DFT results

r2SCAN+SOC run on CuGaGe (space group F-43m), (110) surface, 4.1 Å film (remark: doubtful: it includes the strain energy of another functional's geometry) finished: surface energy γ = 0.9 J/m^2
r2SCAN run on (11-20) Cd2CsNaSb2 surface (space group P-3m1), d_slab = 9.7 Å finished: surface energy γ = 0.3 J/m^2
r2SCAN run on Co4Pt3Ni (space group Immm), (010) surface, 9.3 Å film finished: surface energy γ = 2.3 J/m^2
r2SCAN+SOC run on (010) CuIr surface (space group C2/m), d_slab = 8.0 Å (remark: doubtful: it includes the strain energy of another functional's geometry) finished: surface energy γ = 2.2 J/m^2
r2SCAN run on (10-10) Al3MnSi2Y3 surface (space group P-62m), d_slab = 11.8 Å (remark: not the ground state; doubtful: it includes the strain energy of another functional's geometry) finished: surface energy γ = 1.4 J/m^2
PET-OMAD-S (machine-learned potential) run on Ru3B (space group Cmcm), (110) surface, 13.3 Å film finished: surface energy γ = 3.5 J/m^2
HISS+SOC run on HfTa3Si2 (space group Fmm2), (110) surface, 6.6 Å film (remark: doubtful: it includes the strain energy of another functional's geometry) finished: surface energy γ = 2.9 J/m^2
optB88-vdW run on (010) Ba6FO5 surface (space group C2/m), d_slab = 5.8 Å (remark: doubtful: it includes the strain energy of another functional's geometry) finished: surface energy γ = 1.5 J/m^2
r2SCAN run on EuSnF7 (space group P21), (001) surface, 8.1 Å film finished: surface energy γ = 0.6 J/m^2
HSE06 run on (110) AuHf2Ta surface (space group P4/mmm), d_slab = 4.7 Å (remark: doubtful: it includes the strain energy of another functional's geometry) finished: surface energy γ = 1.9 J/m^2
BLYP run on (001) CIn2Ti4 surface (space group I41/amd), d_slab = 12.7 Å (remark: doubtful: it includes the strain energy of another functional's geometry) finished: surface energy γ = 0.7 J/m^2
r2SCAN+rVV10+SOC run on (110) MoTa8 surface (space group I4/mmm), d_slab = 13.9 Å (remark: doubtful: it includes the strain energy of another functional's geometry) finished: surface energy γ = 3.0 J/m^2
HSE06 run on (10-10) GeHf2Mn3 surface (space group P63/mmc), d_slab = 12.8 Å (remark: doubtful: it includes the strain energy of another functional's geometry) finished: surface energy γ = 1.9 J/m^2
r2SCAN run on (111) Co8N surface (space group Fm-3m), d_slab = 8.2 Å (remark: doubtful: it includes the strain energy of another functional's geometry) finished: surface energy γ = 2.3 J/m^2
r2SCAN+SOC run on (100) HgPb2S3 surface (space group C2/m), d_slab = 12.0 Å finished: surface energy γ = 0.3 J/m^2
PET-OMat-S (machine-learned potential) run on (010) Ga2La3Ni4 surface (space group C2/m), d_slab = 6.3 Å finished: surface energy γ = 1.1 J/m^2
PBEsol run on CrRu3 (space group P63/mmc), (10-10) surface, 11.5 Å film finished: surface energy γ = 2.9 J/m^2
BEEF-vdW run on (110) FeNi3 surface (space group P4/mmm), d_slab = 3.5 Å (remark: doubtful: it includes the strain energy of another functional's geometry) finished: surface energy γ = 2.2 J/m^2
HISS run on (010) Na2O3U surface (space group C2/m), d_slab = 10.2 Å (remark: doubtful: it includes the strain energy of another functional's geometry) finished: surface energy γ = 0.7 J/m^2
OFR2 run on (100) Rh2Sn2Sr surface (space group I4/mmm), d_slab = 8.8 Å (remark: doubtful: it includes the strain energy of another functional's geometry) finished: surface energy γ = 1.2 J/m^2
HSE06 run on (101) HfSiTi surface (space group P4/nmm), d_slab = 9.9 Å (remark: doubtful: it includes the strain energy of another functional's geometry) finished: surface energy γ = 2.7 J/m^2
HISS run on (001) AuNiSn3 surface (space group P21/c), d_slab = 8.4 Å (remark: doubtful: it includes the strain energy of another functional's geometry) finished: surface energy γ = 0.5 J/m^2
PET-OMAD-S (machine-learned potential) run on MgSc2N (space group P63/mmc), (10-10) surface, 5.5 Å film finished: surface energy γ = 1.3 J/m^2
PBEsol run on (11-20) C2Hf3S2Sc surface (space group P3m1), d_slab = 8.4 Å finished: surface energy γ = 2.5 J/m^2
BEEF-vdW run on In3Se2S2 (space group C2/m), (110) surface, 14.8 Å film (remark: doubtful: it includes the strain energy of another functional's geometry) finished: surface energy γ = 0.3 J/m^2
r2SCAN+D3(BJ)-ATM run on (110) MgScY2 surface (space group P4mm), d_slab = 9.9 Å finished: surface energy γ = 1.1 J/m^2
optB88-vdW run on (10-10) Ca3Ga3Ge2Rh surface (space group P-62m), d_slab = 11.9 Å (remark: doubtful: it includes the strain energy of another functional's geometry) finished: surface energy γ = 1.0 J/m^2
optB86b-vdW run on (010) B2CY surface (space group Pbam), d_slab = 13.6 Å (remark: doubtful: it includes the strain energy of another functional's geometry) finished: surface energy γ = 3.0 J/m^2
r2SCAN run on BaZnOS (space group Pca21), (110) surface, 10.2 Å film finished: surface energy γ = 0.5 J/m^2
PBEsol run on (010) Ag4La5 surface (space group C2/m), d_slab = 8.0 Å finished: surface energy γ = 0.9 J/m^2
r2SCAN run on (11-20) GaHgSbTe surface (space group R3m), d_slab = 6.6 Å finished: surface energy γ = 0.3 J/m^2
r2SCAN run on (100) HOSeY surface (space group P21/m), d_slab = 15.4 Å finished: surface energy γ = 0.5 J/m^2